{"compound": "beta-Ga2O3", "space_group": "C2/m", "system": "B migration by the vacancy mechanism, path: the lowest for long-range travel along one line, on Ga's site, paired with a vacancy of Ga, charge -3", "method": "PBEsol", "remark": "a rival form or path lies close; not checked against measurements", "lowest eigenvalue of the saddle-point elastic dipole tensor relative to the orientation-averaged ground state (positive for lattice expansion) [eV]": -6.0, "intermediate principal value of the saddle-point elastic dipole tensor relative to the orientation-averaged ground state (positive = expansive) [eV]": 1.0, "maximum eigenvalue of the elastic dipole difference P_saddle − ⟨P_gs⟩, with ⟨ ⟩ the average over orientations (positive = expansive) [eV]": 2.2}
{"compound": "diamond cubic elemental silicon", "system": "F hopping between interstitial positions, path: the lowest for long-range travel, charge -1", "method": "HSE06", "remark": "the same calculation in r2SCAN missed its lab check", "lowest eigenvalue of the saddle-point elastic dipole tensor relative to the orientation-averaged ground state (positive for lattice expansion) [eV]": -6.6, "intermediate principal value of the saddle-point elastic dipole tensor relative to the orientation-averaged ground state (positive = expansive) [eV]": 3.9, "maximum eigenvalue of the elastic dipole difference P_saddle − ⟨P_gs⟩, with ⟨ ⟩ the average over orientations (positive = expansive) [eV]": 3.9}
{"compound": "fluorite-type cobalt disilicide", "space_group": "Fm-3m, no. 225", "system": "O hopping between interstitial positions, path: the lowest for long-range travel", "method": "PBEsol", "remark": "not checked against measurements", "lowest eigenvalue of the saddle-point elastic dipole tensor relative to the orientation-averaged ground state (positive for lattice expansion) [eV]": -4.1, "intermediate principal value of the saddle-point elastic dipole tensor relative to the orientation-averaged ground state (positive = expansive) [eV]": -2.1, "maximum eigenvalue of the elastic dipole difference P_saddle − ⟨P_gs⟩, with ⟨ ⟩ the average over orientations (positive = expansive) [eV]": 5.7}
{"compound": "polar orthorhombic hafnium(IV) oxide", "space_group": "Pca2_1, no. 29", "system": "C hopping between interstitial positions, path: the lowest for long-range travel along one line, charge +4", "method": "PBEsol", "remark": "a rival form or path lies close; not checked against measurements", "lowest eigenvalue of the saddle-point elastic dipole tensor relative to the orientation-averaged ground state (positive for lattice expansion) [eV]": -10.5, "intermediate principal value of the saddle-point elastic dipole tensor relative to the orientation-averaged ground state (positive = expansive) [eV]": -7.0, "maximum eigenvalue of the elastic dipole difference P_saddle − ⟨P_gs⟩, with ⟨ ⟩ the average over orientations (positive = expansive) [eV]": 8.7}
{"compound": "beta-trisilicon tetranitride", "space_group": "P6_3/m, no. 176", "system": "Zr hopping between interstitial positions, path: the lowest for long-range travel along one line, charge +2", "method": "HSE06", "remark": "the supercell may bias an open shell's anisotropy; not checked against measurements", "lowest eigenvalue of the saddle-point elastic dipole tensor relative to the orientation-averaged ground state (positive for lattice expansion) [eV]": -4.5, "intermediate principal value of the saddle-point elastic dipole tensor relative to the orientation-averaged ground state (positive = expansive) [eV]": -3.2, "maximum eigenvalue of the elastic dipole difference P_saddle − ⟨P_gs⟩, with ⟨ ⟩ the average over orientations (positive = expansive) [eV]": 5.5}
{"compound": "zinc-blende GaAs", "space_group": "F-43m", "system": "Ge migration by the interstitial mechanism, path: the lowest for long-range travel, charge +2", "method": "r²SCAN", "remark": "this method missed its lab check", "lowest eigenvalue of the saddle-point elastic dipole tensor relative to the orientation-averaged ground state (positive for lattice expansion) [eV]": -0.9, "intermediate principal value of the saddle-point elastic dipole tensor relative to the orientation-averaged ground state (positive = expansive) [eV]": 2.2, "maximum eigenvalue of the elastic dipole difference P_saddle − ⟨P_gs⟩, with ⟨ ⟩ the average over orientations (positive = expansive) [eV]": 11.2}
{"compound": "fcc iridium", "system": "migration of the Re_Ir–v_Ir pair, path: the lowest for long-range travel", "method": "RPBE", "remark": "a rival form or path lies close; the same calculation in PBEsol missed its lab check", "lowest eigenvalue of the saddle-point elastic dipole tensor relative to the orientation-averaged ground state (positive for lattice expansion) [eV]": 0.1, "intermediate principal value of the saddle-point elastic dipole tensor relative to the orientation-averaged ground state (positive = expansive) [eV]": 5.3, "maximum eigenvalue of the elastic dipole difference P_saddle − ⟨P_gs⟩, with ⟨ ⟩ the average over orientations (positive = expansive) [eV]": 19.0}
{"compound": "4H-carborundum", "system": "Ta hopping between interstitial positions, path: the lowest for long-range travel within one plane, charge 0", "method": "PBEsol", "remark": "a rival form or path lies close; the supercell may bias an open shell's anisotropy; not checked against measurements", "lowest eigenvalue of the saddle-point elastic dipole tensor relative to the orientation-averaged ground state (positive for lattice expansion) [eV]": -0.1, "intermediate principal value of the saddle-point elastic dipole tensor relative to the orientation-averaged ground state (positive = expansive) [eV]": 4.2, "maximum eigenvalue of the elastic dipole difference P_saddle − ⟨P_gs⟩, with ⟨ ⟩ the average over orientations (positive = expansive) [eV]": 10.2}
{"compound": "wurtzite zinc monoxide", "system": "migration of the Ni_Zn–v_Zn pair, path: the lowest for long-range travel within one plane, charge -2", "method": "r²SCAN", "remark": "a rival form or path lies close; the supercell may bias an open shell's anisotropy; not checked against measurements", "lowest eigenvalue of the saddle-point elastic dipole tensor relative to the orientation-averaged ground state (positive for lattice expansion) [eV]": -10.0, "intermediate principal value of the saddle-point elastic dipole tensor relative to the orientation-averaged ground state (positive = expansive) [eV]": -4.9, "maximum eigenvalue of the elastic dipole difference P_saddle − ⟨P_gs⟩, with ⟨ ⟩ the average over orientations (positive = expansive) [eV]": -1.7}
{"compound": "platinum", "space_group": "Fm-3m, no. 225", "system": "migration of the Mg_Pt–v_Pt pair, path: the lowest for long-range travel", "method": "PBEsol", "remark": "a rival form or path lies close; this method missed its lab check", "lowest eigenvalue of the saddle-point elastic dipole tensor relative to the orientation-averaged ground state (positive for lattice expansion) [eV]": 0.0, "intermediate principal value of the saddle-point elastic dipole tensor relative to the orientation-averaged ground state (positive = expansive) [eV]": 4.3, "maximum eigenvalue of the elastic dipole difference P_saddle − ⟨P_gs⟩, with ⟨ ⟩ the average over orientations (positive = expansive) [eV]": 12.7}
{"compound": "θ-Al2O3", "space_group": "C2/m", "system": "Ga migration by the interstitial mechanism, path: the lowest for long-range travel along one line, charge +1", "method": "r²SCAN", "remark": "a rival form or path lies close; not checked against measurements", "lowest eigenvalue of the saddle-point elastic dipole tensor relative to the orientation-averaged ground state (positive for lattice expansion) [eV]": -11.4, "intermediate principal value of the saddle-point elastic dipole tensor relative to the orientation-averaged ground state (positive = expansive) [eV]": 0.2, "maximum eigenvalue of the elastic dipole difference P_saddle − ⟨P_gs⟩, with ⟨ ⟩ the average over orientations (positive = expansive) [eV]": 5.0}
{"compound": "wurtzite AlN", "space_group": "P63mc", "system": "Ni migration by the interstitial mechanism, path: the lowest for long-range travel within one plane, charge 0", "method": "HSE06", "remark": "not checked against measurements", "lowest eigenvalue of the saddle-point elastic dipole tensor relative to the orientation-averaged ground state (positive for lattice expansion) [eV]": -2.0, "intermediate principal value of the saddle-point elastic dipole tensor relative to the orientation-averaged ground state (positive = expansive) [eV]": 2.2, "maximum eigenvalue of the elastic dipole difference P_saddle − ⟨P_gs⟩, with ⟨ ⟩ the average over orientations (positive = expansive) [eV]": 4.0}
{"compound": "hafnium zirconate", "space_group": "Pc, no. 7", "system": "Co hopping between interstitial positions, an ordered alloy, path: the lowest for long-range travel along one line, charge +3", "method": "HSE06", "remark": "a change of spin could lower the barrier; a rival form or path lies close; the supercell may bias an open shell's anisotropy; not checked against measurements", "lowest eigenvalue of the saddle-point elastic dipole tensor relative to the orientation-averaged ground state (positive for lattice expansion) [eV]": -8.8, "intermediate principal value of the saddle-point elastic dipole tensor relative to the orientation-averaged ground state (positive = expansive) [eV]": 2.1, "maximum eigenvalue of the elastic dipole difference P_saddle − ⟨P_gs⟩, with ⟨ ⟩ the average over orientations (positive = expansive) [eV]": 10.6}
{"compound": "diamond (carbon)", "system": "migration of the B_C–v_C pair, path: the lowest for long-range travel, charge -1", "method": "r²SCAN", "remark": "this method missed its lab check", "lowest eigenvalue of the saddle-point elastic dipole tensor relative to the orientation-averaged ground state (positive for lattice expansion) [eV]": -26.8, "intermediate principal value of the saddle-point elastic dipole tensor relative to the orientation-averaged ground state (positive = expansive) [eV]": 8.9, "maximum eigenvalue of the elastic dipole difference P_saddle − ⟨P_gs⟩, with ⟨ ⟩ the average over orientations (positive = expansive) [eV]": 14.5}
{"compound": "rutile germanium(IV) oxide", "system": "Cu hopping between interstitial positions, path: the lowest for long-range travel along one line, charge +2", "method": "HSE06", "remark": "the supercell may bias an open shell's anisotropy; not checked against measurements", "lowest eigenvalue of the saddle-point elastic dipole tensor relative to the orientation-averaged ground state (positive for lattice expansion) [eV]": -0.6, "intermediate principal value of the saddle-point elastic dipole tensor relative to the orientation-averaged ground state (positive = expansive) [eV]": 1.3, "maximum eigenvalue of the elastic dipole difference P_saddle − ⟨P_gs⟩, with ⟨ ⟩ the average over orientations (positive = expansive) [eV]": 1.3}
{"compound": "rock-salt titanium(III) nitride", "system": "He hopping between interstitial positions, path: the lowest for long-range travel", "method": "RPBE", "remark": "not checked against measurements", "lowest eigenvalue of the saddle-point elastic dipole tensor relative to the orientation-averaged ground state (positive for lattice expansion) [eV]": -8.2, "intermediate principal value of the saddle-point elastic dipole tensor relative to the orientation-averaged ground state (positive = expansive) [eV]": 6.2, "maximum eigenvalue of the elastic dipole difference P_saddle − ⟨P_gs⟩, with ⟨ ⟩ the average over orientations (positive = expansive) [eV]": 13.4}
{"compound": "low quartz (silicon(IV) oxide)", "system": "Zn hopping between interstitial positions, path: the lowest for long-range travel along one line, charge 0", "method": "HSE06", "remark": "a rival form or path lies close; not checked against measurements", "lowest eigenvalue of the saddle-point elastic dipole tensor relative to the orientation-averaged ground state (positive for lattice expansion) [eV]": -2.2, "intermediate principal value of the saddle-point elastic dipole tensor relative to the orientation-averaged ground state (positive = expansive) [eV]": 1.3, "maximum eigenvalue of the elastic dipole difference P_saddle − ⟨P_gs⟩, with ⟨ ⟩ the average over orientations (positive = expansive) [eV]": 5.0}
{"compound": "face-centered cubic gold", "system": "migration of the W_Au–v_Au pair, path: the lowest for long-range travel", "method": "r²SCAN", "remark": "the same calculation in PBEsol missed its lab check", "lowest eigenvalue of the saddle-point elastic dipole tensor relative to the orientation-averaged ground state (positive for lattice expansion) [eV]": 1.6, "intermediate principal value of the saddle-point elastic dipole tensor relative to the orientation-averaged ground state (positive = expansive) [eV]": 2.6, "maximum eigenvalue of the elastic dipole difference P_saddle − ⟨P_gs⟩, with ⟨ ⟩ the average over orientations (positive = expansive) [eV]": 9.0}
{"compound": "monoclinic zirconium(IV) oxide", "system": "Ga hopping between interstitial positions, path: the lowest for long-range travel along one line, charge +1", "method": "r²SCAN", "remark": "a rival form or path lies close; not checked against measurements", "lowest eigenvalue of the saddle-point elastic dipole tensor relative to the orientation-averaged ground state (positive for lattice expansion) [eV]": 0.0, "intermediate principal value of the saddle-point elastic dipole tensor relative to the orientation-averaged ground state (positive = expansive) [eV]": 14.3, "maximum eigenvalue of the elastic dipole difference P_saddle − ⟨P_gs⟩, with ⟨ ⟩ the average over orientations (positive = expansive) [eV]": 17.9}
{"compound": "wurtzite GaN", "space_group": "P63mc", "system": "Sn migration by the interstitial mechanism, path: the lowest for long-range travel within one plane, charge +2", "method": "HSE06", "remark": "a rival form or path lies close; not checked against measurements", "lowest eigenvalue of the saddle-point elastic dipole tensor relative to the orientation-averaged ground state (positive for lattice expansion) [eV]": -10.7, "intermediate principal value of the saddle-point elastic dipole tensor relative to the orientation-averaged ground state (positive = expansive) [eV]": -0.1, "maximum eigenvalue of the elastic dipole difference P_saddle − ⟨P_gs⟩, with ⟨ ⟩ the average over orientations (positive = expansive) [eV]": 8.8}
{"compound": "MgO", "space_group": "Fm-3m", "system": "B migration by the interstitial mechanism, path: the lowest for long-range travel, charge +3", "method": "HSE06", "remark": "not checked against measurements", "lowest eigenvalue of the saddle-point elastic dipole tensor relative to the orientation-averaged ground state (positive for lattice expansion) [eV]": -6.7, "intermediate principal value of the saddle-point elastic dipole tensor relative to the orientation-averaged ground state (positive = expansive) [eV]": 4.6, "maximum eigenvalue of the elastic dipole difference P_saddle − ⟨P_gs⟩, with ⟨ ⟩ the average over orientations (positive = expansive) [eV]": 20.4}
{"compound": "zinc-blende aluminium arsenide", "space_group": "F-43m, no. 216", "system": "P hopping between interstitial positions, path: the lowest for long-range travel, charge -1", "method": "r²SCAN", "remark": "not checked against measurements", "lowest eigenvalue of the saddle-point elastic dipole tensor relative to the orientation-averaged ground state (positive for lattice expansion) [eV]": -7.2, "intermediate principal value of the saddle-point elastic dipole tensor relative to the orientation-averaged ground state (positive = expansive) [eV]": -2.3, "maximum eigenvalue of the elastic dipole difference P_saddle − ⟨P_gs⟩, with ⟨ ⟩ the average over orientations (positive = expansive) [eV]": 9.9}